First-principles data

revPBE predicts that a (100)-oriented surface of tetragonal YTaO4 in I-4m2 (6.0 Å thick layer) has a computed band gap of 1.69 eV. When bulk YTaO4 (phase not stated) is measured, the optical gap is 5.0 eV (luminescence excitation spectrum). HSEsol gives a (11-20)-oriented surface of rhombohedral BiSb in R3m (6.7 Å thick layer) (remark: doubtful: the step to a band edge, which was taken from another method's bands, may not hold here) a computed band gap of 0.49 eV. GGA-PBEsol gives ZrWTe8 in P422 a computed band gap of 0.00 eV. GGA-PBE gives a free-standing 2D crystal of BiSb5Se6Te3 a computed band gap of 0.80 eV. GGA-PBEsol predicts that a (10-10)-oriented surface of trigonal Al6C3SeS2 in P31m (10.4 Å thick layer) has a computed band gap of 1.53 eV. PBE+D3 predicts that rhombohedral Sb2S3 in R-3m has a computed band gap of 0.21 eV. In the lab, Sb2S3 (antimonite, Pnma) shows a band gap of 1.7 eV. PBE+D3(BJ) gives a (10-10)-oriented surface of hexagonal InBi in P63/mmc (7.2 Å thick layer) a computed band gap of 0.00 eV. HSE gives Na3SbO4 in P2/c a computed band gap of 3.72 eV. r²SCAN predicts that a (10-10)-oriented surface of 2H-AlN (10.8 Å thick layer) has a computed band gap of 3.17 eV. When bulk AlN (wurtzite, P63mc) is measured, the band gap is 6.2 eV (300 K, direct). PBE+D3(BJ) gives monoclinic Hf3S4Se2 in Cm a computed band gap of 0.64 eV. GW (G₀W₀@PBE) gives monoclinic SnHfGeSiO8 in Pm a computed band gap of 3.90 eV. HSE gives a sheet of GeBi2SeTe3 in R3m (1 layer) (remark: doubtful: the step to a band edge, which was taken from another method's bands, may not hold here) a computed band gap of 0.41 eV.